r2SCAN gives tetragonal TiZnZr2 (space group P42/mmc, No. 131) a phonon-limited basal-plane resistivity at 300 K of 50.38 μΩ-cm, a phonon-limited electrical resistivity ρc at 300 K of 60.55 μΩ-cm, a λ of 0.572 and an electron mean free path at 300 K of 3.721 nm. r2SCAN gives trigonal Ge2LaNi2Ti (space group P-3m1, No. 164) a phonon-limited basal-plane resistivity at 300 K of 45.73 μΩ-cm, a phonon-limited electrical resistivity ρc at 300 K of 50.41 μΩ-cm, a λ of 0.441 and an electron mean free path at 300 K of 3.922 nm.